DFT results

Formula & System & Theory & Remark & Initial-state chemical shift of the Ga 1s binding energy from its mean in the defect-free film [eV] & Initial-state ΔBE(Ga 1s) vs. the same atom without the defect [eV] \\
\hline
amorphous InGaZnO₄ with a low mass density of 5.53 g cm⁻³ & Ga atom (bonded to 4 O; 2.60 Å from the defect) at interstitial H (charge -1; as a hydroxyl; nearest metals In at 2.5 Å, Ga at 2.5 Å, Ga at 2.6 Å, Zn at 2.6 Å and In at 3.1 Å) & r²SCAN & not checked against measurements; a learned potential made the glass; metals trap two of the electrons, and in HSE06 such forms are almost never as stable as charge +1; includes a lasting rearrangement of the glass; without the cell's charged background, about 0.2 eV higher per unit of positive charge; with the core hole its sign may differ & 0.21 & 0.35 \\